{"formula": "C substituting for Si at the Σ3 (111)[1-10] symmetric tilt boundary in fluorite NiSi2", "case": "A = 0.88 nm² per solute", "xc": "PBEsol", "remark": "not checked against measurements", "min E_seg vs. substitutional solute in bulk NiSi2 (E_seg < 0: segregation favored) [eV]": -0.35}
{"formula": "Cl substituting for Si at the coincidence interface of Si-terminated NiSi2(111) with Ti-terminated TiN(111)", "case": "one solute atom per 0.88 nm², matched at 7:12 surface cells, rotated by 10.9°, TiN strained by -2.8% and -2.8%", "xc": "PBEsol", "remark": "not checked against measurements; an idealized interface, with no sites tried inside the TiN", "min E_seg vs. substitutional solute in bulk NiSi2 (E_seg < 0: segregation favored) [eV]": -1.39}